Calculated properties

r2SCAN predicts that Er2WO6 (space group #13) has a m_e* (14° from [100]) of 3.2 m0, an electron effective mass in a direction tilted 14 degrees from the perpendicular to the ab plane of 6.2 m0 and an electron effective mass along b of 8.7 m0.
r2SCAN+U predicts that Mn3TiO6 (space group P1) has an effective mass of electrons at an angle of 21° to the crystallographic b axis of 1.7 m0, a m_e* (18° from [100]) of 2.4 m0 and an electron effective mass in a direction tilted 12 degrees from the perpendicular to the ab plane of 14 m0.
r2SCAN+rVV10 predicts that Tl3SbS4 (space group P-1) has an effective mass of electrons at an angle of 5° to [1−10] of 0.30 m0, an effective mass of electrons at an angle of 26° to [110] of 0.39 m0 and an electron m* at 16° relative to the c axis of 0.59 m0.
r2SCAN+rVV10 predicts that MgGeS3 (space group #14) has an electron m* at 2° relative to the c axis of 0.25 m0 and a conduction-band effective mass normal to that direction of 0.78 m0.
r2SCAN+rVV10 predicts that BaLaAs2S6 (space group #14) has an electron effective mass along the a axis of 0.41 m0, an electron effective mass along b of 3.2 m0 and an out-of-plane (⊥ ab) electron effective mass m* of 4.7 m0.
r2SCAN gives Cs3Ir2H9 (space group #194) an electron effective mass in the ab plane of 4.0 m0 and an effective electron mass in the c direction of 0.90 m0.
r2SCAN gives CuZnSi4O10 (space group P4/ncc) an electron effective mass in the ab plane of 21 m0.
r2SCAN+rVV10 predicts that Rb2YPuS4 (space group #10) has an electron effective mass along b of 3.7 m0 and an effective mass of electrons at an angle of 3° to [101] of 46 m0.
r2SCAN+rVV10 predicts that Sc3GaTe6 (space group Cmc21) has an effective electron mass in the c direction of 0.56 m0, an electron effective mass along b of 0.83 m0 and an electron effective mass along the a axis of 1.2 m0.
r2SCAN+U predicts that Rb2KUCl8 (space group #10) has a m_e* along [101] of 18 m0.
r2SCAN+rVV10 predicts that BaMg2As2 (space group Fddd) has an electron effective mass along the a axis of 0.16 m0, an effective electron mass in the c direction of 0.51 m0 and an electron effective mass along b of 0.79 m0.
r2SCAN+rVV10 gives C12H10Cl2N2 (space group #14) an electron effective mass in a direction tilted 2 degrees from the perpendicular to the ab plane of 2.3 m0, an electron effective mass along b of 5.4 m0 and a m_e* (2° from [100]) of 14 m0.